| formula | system | theory | remark | IAO partial charge on Si in the ground state [e] |
|---|---|---|---|---|
| SiO2/Si(001) system with nitrogen incorporation | Si atom (bonded to 4 O at 1.60 to 1.63 Å; bonded to the added O; 2.2 Å into the amorphous SiO2 from the interface) at an N dangling bond (backed by two Si) with O in place of the N (charge 0; 1.9 Å into the amorphous SiO2 from the interface) in a stack | hybrid DFT (HSE06) | one small model of the interface | 1.83 |